## monoclinic Fe₂PdPtTe₈ (C2/m), (001) biaxial strain, ε = +1%
v2-sregTM results
electronic DOS in a window of about ±0.4 eV centered on the Fermi energy: 0.528 states/eV per atom
spin polarisation near the Fermi level: -27.76 %
maximum spin magnetic moment on a single atom: 1.147 μ_B

## tetragonal AgCo₂Cu₃ (P4/mmm)
PET-OMat-S (machine-learned potential) results
remark: doubtful: the cell is unstable against strain in DFT
G_Hill: 48.83 GPa
isotropic Young's modulus in the Voigt–Reuss–Hill (VRH) scheme: 131.6 GPa
elastic stiffness coefficient c11: 235.1 GPa
elastic stiffness coefficient c12: 84.08 GPa
elastic stiffness coefficient c13: 124.3 GPa
elastic stiffness coefficient c33: 164.8 GPa

## trigonal HfMoPtS₆ (P3m1)
r2SCAN+D3(BJ) results
electronic DOS in a window of about ±0.2 eV centered on the Fermi energy: 0.165 states/eV per atom

## hexagonal B₂CeFe₃ (P6/mmm)
WC results
magnetic moment per atom: 0.0 Bohr magnetons per atom

## monoclinic MoSe₈V₂W (Cm), (100) biaxial strain, ε = -1.6%
r2SCAN+D3(BJ) results
d_max from V to its first coordination shell: 2.481 Å
ε⊥ (normal to the (100) plane): 0.983 %

## cubic Na₃Zn (Fm3̄m)
r²SCAN results
incompressibility: 13 GPa

## tetragonal BaCaO₆Zr₂ (P4/mmm), with the lattice vectors of BaCaTi₂O₆
r²SCAN results
average nearest-neighbor distance: 2.123 Å
average distance from the Zr site to its 6 nearest neighbors: 1.965 Å

## C20H8N2S4 (P21), at 3 GPa
rVV10 results
remark: without LO-TO splitting
ω_max(Γ): 3209 cm⁻¹

## Ga2Sn4BiAs (P1)
PET-OMat-S (machine-learned potential) results
G_Hill: 18.36 GPa
isotropic Young's modulus in the Voigt–Reuss–Hill (VRH) scheme: 47.31 GPa
highest Γ-point phonon frequency of the simulation cell: 210.7 cm⁻¹
energy relative to the I4̄ ordering: 4.454 meV per atom
Poisson's ratio (Voigt–Reuss–Hill average): 0.288
longitudinal wave velocity of the polycrystalline aggregate: 3.295 km s⁻¹

## tetragonal MnSiZn (P4/nmm)
MS2 results
remark: not the ground state
electronic DOS in a window of about ±0.2 eV centered on the Fermi energy: 0.488 states/eV per atom
spin polarisation near the Fermi level: -22.07 %
maximum spin magnetic moment on a single atom: 2.118 μ_B

## hexagonal HgSSeZn (P6₃mc)
PBEsol results
lowest optical-branch frequency at the BZ center (negative for an imaginary mode): 22.31 cm⁻¹

## rhombohedral MnNbO₃ (R3̄c), spin-restricted
BEEF-vdW results
electronic DOS in a window of about ±0.2 eV centered on the Fermi energy: 1.704 states/eV per atom

## tetragonal CuGaMg₄ (I422), (110) biaxial strain, ε = +2.4%
vdW-DF-cx results
atomic volume: 20 Å3/atom

## RhSBr (P3m1)
rev-vdW-DF2 results
incompressibility: 39 GPa

## hexagonal Bi₂Mn₆Ni (P6̄2m)
LDA results
remark: doubtful: it relaxed to a cell whose proportions differ from the given one's by over 8%
electronic DOS in a window of about ±0.2 eV centered on the Fermi energy: 0.942 states/eV per atom
spin polarisation near the Fermi level: -21.12 %
maximum spin magnetic moment on a single atom: 2.992 μ_B

## TaCoS2 (P21/c), at 6 GPa
HSE06+D3(BJ) results
computed band gap: 0.0 eV

## TaCo4Ge5 (P4/mmm)
r²SCAN results
atomic volume: 13 Å3/atom

## ZrPo (P63/mmc), +1% uniaxial strain along [1-100]
HSE06 results
lowest optical-branch frequency at the BZ center (negative for an imaginary mode): 95.18 cm⁻¹

## tetragonal Ag₂CuO₄Si (I4̄)
r²SCAN results
computed band gap: 0.0 eV

## tetragonal CaN₂Si (I4̄2d)
RPA@r2SCAN results
E_form: -1.3 eV atom⁻¹

## rhombohedral Mo₃O₈Ta (R3̄)
HSE06 results
magnetic moment per atom: 0.6 Bohr magnetons per atom

## tetragonal In₂La₂OY₂ (I4/mmm)
SevenNet-l3i5 (machine-learned potential) results
incompressibility: 64 GPa

## orthorhombic Au₂GeO₄Sr (I222), uniaxial strain ε = -2% along [010]
HSE06 results
d_max from Au to its first coordination shell: 2.058 Å
average strain perpendicular to the loading direction: 0.582 %

## trigonal MoNbTe₆W (P3m1)
LDA results
atomic volume: 24 Å3/atom